We ran TASK on C_O point defect close to the interface of amorphous Al₂O₃ on amorphous InGa₃Zn₂O₈ (5.9 angstroms inside the InGa₃Zn₂O₈ (amorphous) from interface 1) (remark: one site in one model; the glass itself may hold the carrier; includes a wider rearrangement of the stack; an unsure charge correction; the same calculation in HSE06 missed its lab check) and found that its (+6/+4) charge transition level above the a-InGa₃Zn₂O₈ VBM is 2.65 eV.